Sc6Ni2N [P21/c, No. 14] by r²SCAN -> atomic volume 18.0 Å^3/atom
ScV2O6 [Cm, No. 8] by r2SCAN+U -> density 3.99 g cm⁻³, energy relative to competing phases 54 meV atom⁻¹